Calculated properties

β-Ga2O3 (C2/m) with Hf on 8.33% of the Ga sites (3.2×10²¹ cm⁻³) (periodic array of neutral dopants, site beside 6 O, at the undoped r2SCAN lattice, no spin-orbit coupling) was studied in TASK on r2SCAN geometries (remark: the same calculation in HSE06 missed its lab check), where its Fermi level position with respect to the valence band edge (EF − Ev) equals 5.920 eV, its doping-induced increase in optical bandgap equals 1.867 eV, its electron optical effective mass equals 0.632 m_0 and its bare plasma energy equals 2.63 eV.
the gas-phase dissociation (CF3)2C=CH2⁺ → (CF3)2CCH + H⁺ (parent molecule: hexafluoroisobutene) was studied in ωB97M-V//ωB97X-D3(BJ) (remark: not checked against measurements), where its energy change on dissociation at 0 K equals 7.01 eV.